| Compound | System | Method | Remark | Result |
|---|---|---|---|---|
| gas-phase reaction GeMe3 → GeMe2 + Me | - | r²SCAN-D4//PBE0-D3(BJ) | a structure keeps a stray imaginary mode | bond dissociation enthalpy at 298 K 205.4 kJ/mol |
| reduced-density amorphous InGaZnO4 (ρ = 4.75 g cm⁻³) | O atom (bonded to 2 Ga and 1 Zn; 3.76 Å from the defect) at interstitial H (charge -1; as H on metal; nearest metals In at 1.7 Å, Zn at 3.2 Å, Ga at 3.4 Å, Ga at 3.7 Å and Zn at 3.8 Å) | r2SCAN meta-GGA | such values missed their lab check; a learned potential made the glass; usually not the lowest form at this charge | quadrupole coupling C_Q of ¹⁷O -4.42 MHz; field-gradient asymmetry η 0.82 |
| wurtzite GaN with Li on 2.08% of the cation sites and Ti on 4.17% of the cation sites | stress-free, one quasi-random Ga45Ti2LiN48 cell, single domain | DFT (PBEsol) | not checked against measurements | piezoelectric constant e33 0.80 C/m²; piezoelectric constant e31 -0.42 C/m²; piezoelectric constant e15 -0.27 C/m²; piezoelectric constant e31,f of a clamped film -0.63 C/m² |
| unsaturated As bond with As, Ga and In back-bonds, one each, near the interface of Al2O3 on As-terminated In0.5Ga0.5As(001) | 1.3 Å into the In0.5Ga0.5As from interface 1, the upper As-terminated (001) face of In0.5Ga0.5As against Al2O3, total charge 0, reaction: As-H + HF → As-F + H2 | r²SCAN+rVV10 + transition-state theory with a kT/h prefactor | one path at one site in one model; an end point may not be fully relaxed; more than one step, with one saddle converged; not checked against measurements | log10 of the zero-point-corrected reverse rate per second (at 125 °C) -0.8; log10 of the zero-point-corrected reverse rate per second (at 400 °C) 5.0 |
| antipolar orthorhombic (Pbca) Hf0.5Zr0.5O2 with Gd on 6.25% of the cation sites and compensating vacancies on 1.56% of the O sites | stress-free, one quasi-random Hf15Zr15Gd2O63 cell | DFT (PBEsol) | not checked against measurements | shortest edge of the pseudocubic cell 5.027 Å; middle edge of the pseudocubic cell 5.090 Å; longest edge of the pseudocubic cell 5.250 Å |
| Mo(N(CH3)2)4* dissociation to Mo(CH3NCH2)(N(CH3)2)3* + H* on the Mo(110) slab with a pre-existing C adlayer of 9.1 atoms per nm² | cell cross-section 1.75 nm^2 | rev-vdW-DF2 | this method missed its lab check on clean surfaces' barriers; the surface itself rearranges; the layer rearranges into a lower form than its reference; it may split as it lands; the layer has a lower arrangement that the search missed; counts from the reactant's rearranged layer; may include a further rebuilding of the surface | activation barrier from the adsorbed reactant 0.81 eV |
| thermal ALD of PtSi on Si-terminated PtSi(011) (axes b < a < c) from Pt(CH3)3Cp, then SiH3Cl | doses: 10 Pa for 2 s then 100 Pa for 10 s, with 5 s purges | a mean-field microkinetic model on rev-vdW-DF2 (worse than guessing on published processes) | this model missed its lab check; the model has no sink for the precursor's carbon, so any that stays limits growth; saturation is unsure, as dense layers rebuild the surface; no growth of PtSi, with solid SiC favoured; that may be false, as this functional puts deposition too far uphill | net Pt growth per cycle (100 °C) 0.00 atoms/nm²; net Si growth per cycle (100 °C) 0.00 atoms/nm² |
| NH2/NH-terminated β-Si3N4(10-10) with 4.5 NH2 nm⁻² and 4.5 NH nm⁻² | - | r²SCAN on r²SCAN+rVV10 geometries | - | electronic dielectric constant (in the middle of a thin slab, along its normal) 3.7 |
| methyl-terminated amorphous SiO2 with residual OH (2.8 Si-CH3 and 1.4 OH per nm²), a model of SiOCH | reaction [C4H9O3P]H* + MoO2Cl2 → [C4H9O3P]MoO2Cl* + HCl at a full inhibitor layer of butylphosphonic acid (bound by BuPO3H2 + OH* → PC4H10O3* + H2O; 0.7 per nm²), simulation cell cross-section 1.45 nm² | HSE06-D3(BJ)//r²SCAN+rVV10 | not checked against measurements; one patch of a glass that a learned potential made; the slab may have a lower form | reaction energy (from the separated reactants to the separated products) -0.26 eV |
| gas-phase reaction La(acac)3 → La(acac)2 + acac | acac: acetylacetonato | a collision-limit estimate on r²SCAN-D4//PBE0-D3(BJ) | not checked against measurements | log10 of an upper bound on the high-pressure rate constant in s⁻¹ (200 °C) -29.8; log10 of an upper bound on the high-pressure rate constant in s⁻¹ (300 °C) -21.0; log10 of an upper bound on the high-pressure rate constant in s⁻¹ (400 °C) -14.7 |
| *RuOF4 → *RuF4 + *O over Ru(0001) | - | harmonic transition-state theory on RPBE//rev-vdW-DF2 | the saddle has no imaginary mode on a rigid slab | log10 of the forward rate constant in s⁻¹ (200 °C) 12.3; log10 of the forward rate constant in s⁻¹ (300 °C) 12.4; log10 of the forward rate constant in s⁻¹ (400 °C) 12.5; log10 of the backward rate constant in s⁻¹ (300 °C, per site at unit coverages) 6.5; log10 of the reaction probability per collision from the gas (300 °C) 0.0 |
| the aqueous cleavage of the Si-N bond of Si(OH)3-NH2 (a cluster model of silicon nitride) by water | 4 further explicit waters, in pure water, associative path | ωB97M-V/C-PCM//B3LYP-D4 | this method missed its lab check; in ωB97M-V/SMD it lies below a neighboring minimum, so is no barrier from that side | Gibbs energy of the second transition state relative to the separated reactants (2 H transfers, 25 °C) 48.7 kJ/mol |
| amorphous Al2O3 film surface with an areal OH density of 7.2/nm² | reaction O-[C5H15N2Si]* + MoO2Cl2 → O-MoOCl2(O[C5H15N2Si])* at a full inhibitor layer of tris(dimethylamino)(methyl)silane (bound by SiMe(NMe2)3 + H* → SiC5H15N2* + C2H7N; 1.8 per nm²), simulation cell cross-section 1.11 nm² | r²SCAN+rVV10 | one patch of a glass that a learned potential made; other bonds change too; the slab has a lower form | reacting Si-O distance at the transition state (shorter of two) 1.76 Å; reacting Si-O distance at the transition state (longer of two) 1.94 Å; reacting Mo-O distance at the transition state 2.01 Å |
| HfAl2O5 with an amorphous structure | reaction Al-O + NH3 → Al-NH2 + H-O of one molecule with one Al-O bond, at a typical 1.85 Å bond making Al–O–Al angles of 100° and 131°, target Al bonded to 5 O, leaving O to 3 Al | PBE0-D3(BJ) on r²SCAN+rVV10 geometries | barely checked against measurements; a learned potential made the glass; other bonds change too; probably about 0.2 eV too low, to judge by coupled cluster on molecules; the search is unsure in glasses with a metal; includes the molecule's move from another atom, where it may react more easily | activation barrier (from the molecule's lowest state beside the bond) 1.75 eV |
| gas-phase DEA reaction SbOBr2 + e⁻ → SbOBr + Br⁻ | - | ωB97M-V//ωB97X-D3(BJ) | not checked against measurements | thermochemical threshold energy at 0 K -2.03 eV |
| regular Al–O bond near the interface between amorphous InGaZnO4 and amorphous Al2O3 on top of it | 0.3 Å into the amorphous InGaZnO4 from interface 1, total charge 0, reaction: among the atoms of Al-O + H2, a step that breaks In-O, Zn-O, Zn-O and H-H and forms Zn-O, Zn-H, Zn-O and O-H | HSE06 hybrid DFT | one path at one site in one model; not checked against measurements | energy of the initial state relative to the neutral site alone and H2 in the gas 0.45 eV; energy of the final state relative to the neutral site alone and H2 in the gas 1.27 eV |
| Ru(Me-amd)(CO)2 adsorbed on Al-terminated RuAl(100) | Me-amd: N,N'-dimethylacetamidinate | rev-vdW-DF2 | some starts fell apart, so it may be short-lived | Ru-N bond length within the adsorbate 2.39 Å; longest C-N bond length within the adsorbate 1.47 Å; longest Ru-C bond length within the adsorbate 2.40 Å; C-C bond length within the adsorbate 1.51 Å; longest C-O bond length within the adsorbate 1.40 Å |
| P42/nmc-phase Hf0.5Zr0.5O2(100) slab between two Ti-terminated TiN(111) contacts held at the same potential | 8 cation planes thick, ordered alloy, clamped to the polar phase's lattice, pseudocubic indices, fourfold axis in the plane along the polar phase's long axis, rock-salt TiN strained to fit the film, abrupt single-domain model | LDA on r²SCAN+rVV10 geometries | not checked against measurements; the reference film became distorted at an interface | energy relative to the same capacitor with a polar film 33 meV per formula unit; part of the energy relative to the polar capacitor that comes from the two interfaces and the field -0.24 J/m² |
| monoclinic ZrO2 (P21/c) alloyed with Ti at 12.5% of the metal sites | zero external stress, random alloy modelled by one Zr28Ti4O64 SQS | HSE06 on r²SCAN+rVV10 geometries | not checked against measurements | highest filled level relative to the polar Pca21 phase's (aligned at the anions) 0.02 eV; lowest empty level relative to the polar Pca21 phase's (aligned at the anions) 0.03 eV |
| Al(acac)I* → AlI* + acac* on the Al/Co-terminated CoAl(110) surface | acac: acetylacetonate | rev-vdW-DF2 | the saddle has no imaginary mode on a rigid slab; DFT didn't follow the whole path | Al-O distance in the transition state (breaking bond) 2.35 Å; net Bader charge on the adsorbate in the transition state -1.18 e; zero-point correction to the forward barrier -0.07 eV |
| gas-phase dissociation C6H5Br⁺ → C6H4Br⁺ (SMILES Brc1[c]cccc1) + H | parent molecule: bromobenzene | ωB97M-V//ωB97X-D3(BJ) | not checked against measurements | dissociation energy at 0 K 4.47 eV |
| Si substituting for Ti at the asymmetric 82° grain boundary (-1 3 -2)/(-1 0 1) in C54 TiSi2 | lowest arrangement found, 2.48 antisite atoms per nm², with a the shortest axis and c the longest | LAK + Landauer transport | the same calculation in r2SCAN missed its lab check on pure metals' clean boundaries | specific resistance 2.19 fΩ m²; mean electron reflection probability (incident from the (-1 3 -2) grain) 58.0 %; mean electron reflection probability (incident from the (-1 0 1) grain) 58.9 %; Landauer conductance per area 0.2665 ×10¹⁵ S/m² |
| the reaction C2H2* → CHC* + H* on Al/Rh-terminated RhAl(110) | - | harmonic transition-state theory on r²SCAN+rVV10//rev-vdW-DF2 | the same calculation in rev-vdW-DF2 missed its lab check on barriers | log10 of the forward rate constant in s⁻¹ (200 °C) -1.1; log10 of the forward rate constant in s⁻¹ (300 °C) 1.6; log10 of the forward rate constant in s⁻¹ (400 °C) 3.5; log10 of the backward rate constant in s⁻¹ (300 °C, per site at unit coverages) 4.0; log10 of the reaction probability per collision from the gas (300 °C) 0.0 |
| GaN | antisite N on the Ga sublattice, most favourable atomic arrangement for each defect charge | r2SCAN meta-GGA | not checked against measurements | transition level above valence band (+2/+1) 0.45 eV; pressure coefficient of the transition level's height above the valence band (+2/+1) -45 meV/GPa; pressure coefficient of the transition level's depth below the conduction band (+2/+1) 81 meV/GPa |